Computed values

formula & space group & system & functional & remark & ¹⁸¹Ta anisotropic hyperfine parameter b (A∥ = a + 2b) [MHz] \\
\hline
monoclinic HfO2 & P21/c & Mg on Hf's site next to Ta on Hf's site, charge -2, spin 1/2, about C1 symmetry, nucleus: Ta with 7 O at 1.98 to 2.25 Å, part of the defect and with the most spin & PBEsol on HSE06 geometries & transition-metal guests' couplings missed their lab check; the orbital term is left out, and may be large; the isotropic part lacks core polarization & -59.2 \\